Simulation summary

We ran r²SCAN on Ga3Mo in C2/m, #12 and found that its Mo 4d projected DOS at the Fermi level (states/eV per Mo atom) is 0.091, its Ga 4s projected DOS at the Fermi level (states/eV per Ga atom) is 0.001 and its Ga 4p projected DOS at the Fermi level (states/eV per Ga atom) is 0.006.

We ran r²SCAN on PtMg4Si2 in R-3m, #166 and found that its Pt 5d projected DOS at the Fermi level (states/eV per Pt atom) is 0.24 and its Si 3p projected DOS at the Fermi level (states/eV per Si atom) is 0.58.

We ran r²SCAN on La2MgSi3 in Fmmm and found that its La 5d projected DOS at the Fermi level (states/eV per La atom) is 0.47, its La 4f projected DOS at the Fermi level (states/eV per La atom) is 0.080 and its Si 3p projected DOS at the Fermi level (states/eV per Si atom) is 0.12.

We ran r²SCAN on Cr2VC in Cmcm, #63 and found that its V 3d projected DOS at the Fermi level (states/eV per V atom) is 0.82, its Cr 3d projected DOS at the Fermi level (states/eV per Cr atom) is 0.96 and its C 2p projected DOS at the Fermi level (states/eV per C atom) is 0.060.